Simulation summary

HSE06 hybrid DFT run on AgPt3Mo4 in Cmm2, N_i[0] defect, 32-atom host supercell finished: density of states N(E) averaged over approximately EF ± 0.4 eV = 0.442 states/eV per atom
DFT-LDA run on Ni7Pd in P4/mmm finished: density of states N(E) averaged over approximately EF ± 0.4 eV = 1.494 states/eV per atom, spin polarization around the Fermi energy = -61.96 %, maximum atom-resolved spin moment = 0.687 μ_B
rMS-RPBEl run on Sc5Sb4Bi in Immm, V_Sc[0] defect (site 1 of 3), 30-atom host supercell finished: density of states N(E) averaged over approximately EF ± 0.4 eV = 0.333 states/eV per atom
r2SCAN meta-GGA run on La2AuGa7 in P-4m2, neutral La vacancy, 30-atom cell finished: density of states N(E) averaged over approximately EF ± 0.4 eV = 0.318 states/eV per atom
HSE06 hybrid DFT run on Au7Pd5Ba in Imm2 finished: density of states N(E) averaged over approximately EF ± 0.4 eV = 0.301 states/eV per atom
BEEF-vdW run on CaMgAgAu4 in I-4m2 finished: density of states N(E) averaged over approximately EF ± 0.4 eV = 0.309 states/eV per atom, E_mix (ref. CaMgAg5 and CaMgAu5, both I-4m2) = -43.83 meV/atom
SG4 run on Nb2Zr2Hf3N7 in R3m finished: density of states N(E) averaged over approximately EF ± 0.4 eV = 0.345 states/eV per atom
r2SCAN+D3(BJ)-ATM run on Ga2In2Ca in I4/mmm finished: density of states N(E) averaged over approximately EF ± 0.4 eV = 0.260 states/eV per atom